LAK on r2SCAN geometries run on underdense amorphous InGaZnO₄ of density 5.53 g/cm³, 24 In atoms, defect-free, melt-quenched sample 3 (remark: such values missed their lab check, which had only other elements; a learned potential made the glass) finished: mean absolute C_Q(¹¹⁵In) (all sites) = 186 MHz, site-averaged magnitude of the ¹¹⁵In NMR quadrupolar coupling C_Q (9 sites with 5 O in the first coordination shell) = 214 MHz, site-averaged magnitude of the ¹¹⁵In NMR quadrupolar coupling C_Q (13 sites with 6 O in the first coordination shell) = 169 MHz